First-principles data

Compound & Symmetry & System & Theory & Remark & Result \\
\hline
O vacancy with two H inside, in amorphous InZnO (cation ratio In:Zn = 1:3) & - & site average & HISS + transition-state theory with r²SCAN prefactors & a learned potential made the glass; not checked against measurements & log10 rate constant (s⁻¹) at 100 °C for M–H → M′–H transfer over the lowest barrier, q = 0 4.3; log10 rate constant (s⁻¹) at 250 °C for M–H → M′–H transfer over the lowest barrier, q = 0 6.9; log10 rate constant (s⁻¹) at 400 °C for M–H → M′–H transfer over the lowest barrier, q = 0 8.3 \\
reaction Ir(C2H4)2(Cp)* → Ir(cyclo[CCHCHCHCH])(C2H4)2* + H* on Ir(111) & - & - & harmonic transition-state theory on RPBE//rev-vdW-DF2 & the barrier may be too low, as DFT didn't follow the whole path; no saddle, as the path falls straight to the products; the reactant is unbound in this method, so this means little & log10 of the rate constant of the forward reaction in s⁻¹ at 200 °C 10.4; log10 of the rate constant of the forward reaction in s⁻¹ at 300 °C 10.9; log10 of the rate constant of the forward reaction in s⁻¹ at 400 °C 11.3 \\
the aqueous equilibrium [Pt(OH)4(H2O)2] + Cl⁻ + H⁺ ⇌ [PtCl(OH)3(H2O)2] + H2O & - & - & PBE0-D3(BJ)/SMD//B3LYP-D4 with no outer waters and a literature proton hydration energy & not checked against measurements, and ωB97M-V/SMD's mean absolute error on binding constants is 8.1 log units & logarithm of the equilibrium constant (log_10 K) at 25 °C 16.2 \\
polar orthorhombic (Pca21) Hf0.5Zr0.5O2 with Ti on 6.25% of the cation sites & - & (111) film at +1% biaxial strain, one quasi-random Hf15Zr15Ti2O64 cell, uniform polarization reversal with the polar and spacer layers swapping roles & r²SCAN+rVV10 & - & mean anion travel with respect to the cation sublattice 0.531 angstrom; effective anion charge averaged over the switching path -1.95 e \\
gas-phase insertion WH2Cp2 + SiH2 → WH(SiH3)Cp2 & - & - & ωB97M-V//ωB97X-D3(BJ) & this method missed its lab check on transition metals' reaction enthalpies & ΔH_rxn at 298 K -256.4 kJ/mol; ΔGr at 1 bar and 100 °C -197.3 kJ/mol; ΔGr at 1 bar and 200 °C -181.1 kJ/mol; ΔGr at 1 bar and 300 °C -164.9 kJ/mol; ΔGr at 1 bar and 400 °C -148.9 kJ/mol \\
otherwise clean Si(001)-2×1, with one P atom in the nearest like top site that isn't bonded to the site & - & reaction Cl* + H* → HCl(g) (recombinative desorption) at the two atoms of one dimer (Si-Cl and Si-H), 2.36 nm² cell & HSE06-D3(BJ)//r²SCAN+rVV10 & not checked against measurements & reaction energy ΔEr to the isolated products 2.88 eV \\
gaseous Mo(PMe3) & - & name: (trimethylphosphine)molybdenum & ωB97M-V without VV10//ωB97X-D3(BJ) & not checked against measurements; a ground state's spin is unsure & electronic contribution to the mean static polarizability 25.1 Å^3 \\
added Cu atom in a-SrTiO₃ & - & mean over the most stable site of each cell & DD-PBE0 on r²SCAN geometries & not checked against measurements; a learned potential made the glass & charge-state transition level (2+/+) referenced to the VBM 2.69 eV \\
gas-phase reaction Sc(OtBu)3 → Sc(OH)(OtBu)2 + Me2C=CH2 & - & - & CCSD(T)//PBE0-D3(BJ) & not checked against measurements & one-step enthalpic barrier at 298 K 275.9 kJ/mol \\
amorphous SiO₂ surface with an OH density of 4.1 nm⁻² & - & reaction O-H* + MoF6 → O-MoF5* + HF at a full inhibitor layer of trimethoxy(propyl)silane (bound by Si(nPr)(OMe)3 + H* → SiC5H13O2* + CH4O; 2.8 per nm²), cell footprint 1.45 nm² & r²SCAN+rVV10 & one patch of a glass that a learned potential made; the slab has a lower form & partial charge of the reacting O atom at the transition state from Bader analysis -1.41 e; partial charge of the reacting H atom at the transition state from Bader analysis 0.70 e; partial charge of the reacting Mo atom at the transition state from Bader analysis 3.14 e; partial charge of the reacting F atom at the transition state from Bader analysis -0.70 e \\
CoSi & P2₁3 & silicon-site tin & r²SCAN & not checked against measurements & defect formation energy relative to the lowest-energy Sn site at the Co-rich limit where a native defect becomes spontaneous 0.00 eV; defect formation energy relative to the lowest-energy Sn site at the Si-rich limit where a native defect becomes spontaneous 0.00 eV; E_f − E_f,min for Sn sites at mid-range chemical potentials 0.00 eV \\
gaseous RhClBr⁺ & - & triplet, cation of: bromochlororhodium & PBE0-D3(BJ)//ωB97X-D3(BJ) & a ground state's spin is unsure & electronic energy of the quintet relative to the triplet -0.08 eV \\